the reaction TaH3Cp2* → TaH3(Cp)* + (Cp)* on Si-terminated TaSi2(10-12)
functional: rev-vdW-DF2
remark: it probably has a faster way to split; DFT didn't follow the whole path
length of the breaking Ta-C bond in the transition state: 2.83 Å
absolute value of the transition-state imaginary frequency, frozen slab: 40 1/cm
net Bader charge of the adsorbate at the transition state: -0.70 e
zero-point energy correction to the forward activation energy: -0.06 eV

Ta(CH3)4Cl(a) → Ta(CH3)3Cl(a) + CH3(a) at the Al-terminated Al3Ta(110) surface
functional: rev-vdW-DF2
remark: the barrier may be too low, as DFT didn't follow the whole path
length of the breaking Ta-C bond in the transition state: 3.08 Å
absolute value of the transition-state imaginary frequency, frozen slab: 74 1/cm
net Bader charge of the adsorbate at the transition state: -1.98 e
zero-point energy correction to the forward activation energy: -0.02 eV

fragmentation Ta(CO)4(a) → Ta(CO)3(a) + CO(a) on (10-11)-oriented ε-TaN with nitrogen termination
functional: rev-vdW-DF2
length of the breaking Ta-C bond in the transition state: 2.67 Å
absolute value of the transition-state imaginary frequency, frozen slab: 82 1/cm
net Bader charge of the adsorbate at the transition state: -1.68 e
zero-point energy correction to the forward activation energy: -0.03 eV